compound, space group, system, functional, remark, result, observed
tetragonal AgScOSe, P4/nmm, "temperature: 600, bands: hse06, doping: 21", "Boltzmann transport with scattering in proportion to the density of states (r2SCAN's bands fitted to HSE06's, with spin-orbit coupling)", -, "Seebeck coefficient with 10²¹ electrons per cm³ at 600 K, with scattering in proportion to the density of states 66 μV/K; Seebeck coefficient with 10²¹ holes per cm³ at 600 K, with scattering in proportion to the density of states 131 μV/K", -
rhombohedral Ta₄C₃SCl, R3m, -, r²SCAN, -, density 10.97 g/cm³; energy above competing phases 41 meV/atom; cohesive energy 7.44 eV/atom; states at Fermi level 0.24 per eV per atom, -
orthorhombic AgAlSe₂ (silver aluminum selenide), Pna2₁, temperature: 300, Boltzmann equation in r2SCAN+rVV10, -, "mean lattice thermal conductivity at 300 K by the Boltzmann equation in r2SCAN 0.61 W/(m K); lattice thermal conductivity in its worst direction at 300 K by the Boltzmann equation in r2SCAN 0.51 W/(m K); ratio of the best direction's lattice thermal conductivity to the worst's at 300 K by the Boltzmann equation in r2SCAN 1.34; mean width of the phonons, as a share of their frequency, in r2SCAN with dispersion forces at 300 K 4.4 %; share of the lattice thermal conductivity that is tunnelling between modes in r2SCAN with dispersion forces at 300 K 22 %", -
tetragonal Li₂BaSiS₄, I4̄2m, -, GGA-PBEsol, -, volume 21.2 Å³/atom, -
tetragonal Ba₄Sr₄PbFe₄Hf₂O₁₆Br₆, P4̄m2, carriers: holes, HSE, without spin-orbit coupling, "hole mass in HSE06, in the lightest direction 0.24 mₑ; assured density-of-states mass of the holes in HSE06 0.61 mₑ; complexity factor of the holes in HSE06 2.2; assured complexity factor of the holes in HSE06 2.2; least vertical distance from the holes' band to the next, near its edge, in HSE06 0.98 eV", -
monoclinic Ca₇(CN₂)₃F₈, C2/m, "gap: own, wavelength: 589, thickness: 500", "r2SCAN with independent particles and r2SCANh's gap, at 589 nm", -, "refractive index at 589 nm, if that lies below the direct gap 1.69; birefringence at 589 nm, if that lies below the direct gap 0.342", -
cubic TiMoTc₂, Fm3̄m, -, r²SCAN, -, resistivity at 300 K of a square wire 8 nm wide in r2SCAN 33.8 μΩ cm, -
tetragonal Cu₂CdGeTe₄, I4̄2m, -, r2SCAN+rVV10 with independent particles and HSE06's gap, -, spread of the onset of absorption between polarisations 0.01 eV; electronic permittivity by independent particles 12.42; limiting solar efficiency of a film 500 nm thick 21.2 %; absorption coefficient at 589 nm 30.81 per μm, -
rhombohedral In₃GaO₆, R3, carriers: electrons, "full matrix elements in PBEsol, on HSE06's bands", -, electron mobility from full matrix elements 450 cm²/(V s), -
monoclinic Cu₅AlSi, Cm, -, r²SCAN, -, bulk modulus 157 GPa, -
cubic NiBe₃, Fm3̄m, spin-orbit: if heavy, r²SCAN, -, "logarithmic mean energy of the phonons that couple 25.4 meV; London penetration depth without defects in r2SCAN, with any correction for spin-orbit coupling 28 nm; coherence length without defects in r2SCAN, with any correction for spin-orbit coupling 454 nm; spread of the superconducting gap over the Fermi surface in r2SCAN, with any correction for spin-orbit coupling 37 %; product of λ and the phonons' mean square energy in r2SCAN, with any correction for spin-orbit coupling 781 meV²", -
rhombohedral Au₃SbS₃, R3c, -, HSE, -, computed least direct gap 2.10 eV, -
ZnSiO3, P21, -, r²SCAN, -, formation energy -2.45 eV/atom, ZnSiO3 (phase not stated): formation enthalpy -1260 kJ/mol (298 K)
CaNiCo2O6, Cmcm, -, r²SCAN, -, net magnetic moment 0.00 μB/atom, -
orthorhombic Sc₄Sb₃Te, Cmmm, -, "the Boltzmann equation for a metal (r2SCAN, scaled by Ziman's formula, with PBEsol's spin-orbit correction)", -, "phonon-limited resistivity at 77 K by Ziman's formula in r2SCAN, with any correction for spin-orbit coupling 2.75 μΩ cm", -
trigonal CsCu₃O₂, P3̄m1, temperature: 300, r2SCAN+U, -, lattice thermal conductivity in its best direction at 300 K by the Boltzmann equation in r2SCAN+U 1.60 W/(m K); mean lattice thermal conductivity with one isotope of each element at 300 K by the Boltzmann equation in r2SCAN+U 1.24 W/(m K); share of the heat-carrying phonons' scattering that is by four-phonon collisions at 300 K by the Boltzmann equation in r2SCAN+U 20.1 %; free path beyond which half of the heat is carried at 300 K by the Boltzmann equation in r2SCAN+U 3.1 nm; lattice thermal conductivity along a at 300 K by the Boltzmann equation in r2SCAN+U 1.60 W/(m K); lattice thermal conductivity along b at 300 K by the Boltzmann equation in r2SCAN+U 1.60 W/(m K), -
rhombohedral Ba₂Pt₃O₈, R3̄m, -, HSE, -, computed band gap 2.04 eV, -
Li8Mg4Hg3ZnP8, Pm, -, r²SCAN, -, computed band gap 0.47 eV, -
LiCoO2, Fd-3m, -, r2SCAN+U, -, net magnetic moment 0.00 μB/atom, -
monoclinic TiVO₃, C2/m, -, "r2SCAN+U with independent particles and r2SCAN+U's gap, where absorption reaches 1 per μm", -, photon energy at which absorption reaches 1 per μm 0.94 eV, -
monoclinic Zr₂P₄O₁₃S, C2, -, r2SCAN+rVV10, -, formation energy -2.60 eV/atom, -
WO3, P21/c, (102) surface, r2SCAN+U, -, surface energy 0.55 J/m2, -
orthorhombic Sc₂Te, Pnma, -, r²SCAN, -, bulk modulus 73 GPa, -
orthorhombic NaBaBr₃, Pnma, -, a fit to the RPA's screening (on r2SCAN's bands), -, inverse range of the screening 1.19 Å⁻¹, -